LiF2H in R-3m, rhombohedral, (10-10) surface, 4.3 Å thick layer | vdW-DF2 | ionization energy 7.90 eV
Sn4GeSe5 in I4, (100) surface, 13.9 Å film | DFT (PBEsol) | ionization energy 4.33 eV